An In atom (bonded to 5 O; 3.20 Å from the defect) at an O vacancy holding one H (charge -1; as H on metal; the missing O was bonded to 1 In and 2 Ga; nearest metals Ga at 1.6 Å, In at 1.6 Å, Ga at 2.2 Å, In at 3.1 Å and Ga at 3.6 Å) in InGaZnO₄ quenched into the amorphous state at 3 K ps⁻¹ was studied in r2SCAN (remark: such values missed their lab check, which had only other elements; a learned potential made the glass; metals trap two of the electrons, and in HSE06 such forms are almost never as stable as charge +1; the sign means little, as η is near 1), where its quadrupole coupling C_Q of ¹¹⁵In equals 140 MHz and its field-gradient asymmetry η equals 0.92.
An O atom (bonded to 1 In and 3 Ga at 1.86 to 2.33 Å) in amorphous phase of In-Ga-Zn-O with 2:1:3 cation stoichiometry (defect-free, quenched sample 1) was studied in LAK on r2SCAN geometries (remark: such values missed their lab check; a learned potential made the glass; the sign means little, as η is near 1), where its quadrupole coupling C_Q of ¹⁷O equals 2.55 MHz.
Al(N(CH₃)₂)Cl₂/NiAl(110) (Al/Ni-terminated) was studied in RPBE//rev-vdW-DF2 (remark: the same calculation in rev-vdW-DF2 missed its lab check), where its adsorption energy (negative if bound) equals -0.91 eV and its formation energy (against Al(s), CH4(g), NH3(g), HCl(g) and H2(g)) equals -0.89 eV.
Within transition-state theory on r2SCAN+rVV10, benzaldehyde adsorbed on a-HfO₂ (6.7 OH/nm²) (1.19 nm² cell) (remark: not checked against measurements; one patch of a glass that a learned potential made) is found to have a Arrhenius activation energy of molecular desorption (250 °C) of 1.28 eV, a log10 of the prefactor of molecular desorption in s⁻¹ (250 °C) of 18.0, a log10 of the rate constant of molecular desorption in s⁻¹ (150 °C) of 2.8, a log10 of the rate constant of molecular desorption in s⁻¹ (250 °C) of 5.7, a log10 of the rate constant of molecular desorption in s⁻¹ (350 °C) of 7.6 and a log10 of the rate constant of molecular desorption in s⁻¹ (450 °C) of 9.0.
the gas-phase reaction AlH(N(CH3)2)2 → AlH(N(CH3)2) + N(CH3)2 was studied in ωB97M(2)//PBE0-D3(BJ) (remark: not checked against measurements), where its reaction enthalpy at 298 K equals 387.6 kJ/mol.
the gas-phase dissociation BF3(NCMe) → BF3 + MeCN (NCMe: acetonitrile) was studied in B2GP-PLYP-D3(BJ)//ωB97X-D3(BJ) (remark: not checked against measurements), where its bond dissociation energy at 0 K equals 0.29 eV.
Within r2SCAN with HSE06 band edges, Na on Si's site in 3C-SiC in F-43m (with the pure elements as reservoirs) (remark: not converged with the cell's size; not checked against measurements) is found to have a formation energy with Fermi level in mid gap of 6.98 eV and a most stable charge with Fermi level in mid gap of 0.00 e.
an orthorhombic Hf₀.₅Zr₀.₅O₂ MIM capacitor with (111)-oriented TiN electrodes, 5.6 added O atoms per nm² and one Zr replaced by Al (3.1 Å from the electrode's outer plane at interface 2, in the orthorhombic Hf0.5Zr0.5O2, at a site bonded to 6 O, 6.3×10¹³ per cm²) was studied in LAK (remark: one site in one model; the oxide holds a little charge at the Fermi level; only its sign was checked against measurements), where its shift of the electron barrier (positive if the effective work function rises) equals 0.11 eV.